When the (11-20) surface of YGaSe2 [R-3m] (4.0 Å film) is calculated with HSE06, the average nearest-neighbor distance is 2.752 angstrom, the slab thickness between the outermost nuclei is 2.104 angstrom and the minimum nearest-neighbour distance is 2.712 angstrom. When the (100) face of BaCu2Si [Pmmn, no. 59] (film thickness 12.5 Å) is calculated with r2SCAN, the average nearest-neighbor distance is 2.582 angstrom, the slab thickness between the outermost nuclei is 11.58 angstrom and the minimum nearest-neighbour distance is 2.349 angstrom. We ran PBEsol on a (0001) thin film of MgAg3 (around 7 angstroms thick, outermost silver swapped out for copper) and found that its average nearest-neighbor distance is 2.667 angstrom, its thickness excluding van der Waals radii is 4.614 angstrom and its first-neighbor distance from a substitutional site to the film's host atoms is 2.585 angstrom. We ran r2SCAN on the (110) face of LaYAl2 [P4/mmm, no. 123] (film thickness 15.5 Å) and found that its average nearest-neighbor distance is 3.142 angstrom, its slab thickness between the outermost nuclei is 13.85 angstrom and its minimum nearest-neighbour distance is 3.078 angstrom.